Calculated properties

Compound; System; Functional; E_kin,n of the outgoing fragment at 10.3 fs [eV]; E_kin,n of the outgoing fragment at 20.8 fs [eV]; E_kin,n of the outgoing fragment at 32.8 fs [eV]; E_kin,n of the outgoing fragment at 46.3 fs [eV]; E_kin,n of the outgoing fragment at 64.3 fs [eV]; E_kin,n of the outgoing fragment at 86.8 fs [eV]
(-111) surface of monoclinic HfO2, hydroxylated with 2.3 terminal and 2.3 bridging OH groups per nm², after exchange of OH for Cl at 0.8 per nm²; recoil ejection of Hf from the surface, kick along the outward normal to the Hf atom, which has 6 Hf-O and 1 Hf-Cl bonds to the surface and lies 1.91 Å below the highest atom, 1.31 nm² cell at 0 K, one trajectory after a recoil of 23.75 eV, the departing fragment being the kicked atoms with any ligands that hung on them, less any that have broken away; r2SCAN molecular dynamics; 21.85; 18.37; 14.42; 10.42; 5.93; 2.70